Simulation summary

| Crystal | Space group | Functional | Bulk modulus [GPa] |
|---|---|---|---|
| Hf<sub>3</sub>Pt intermetallic | Pm-3n, #223 | r²SCAN | 152 |
| Ca2Au3Sb | Pmm2 | r²SCAN | 63 |
| PtCu intermetallic | P-6m2, #187 | GGA-PBEsol | 228 |
| MoAlSi | Pnma | r²SCAN | 183 |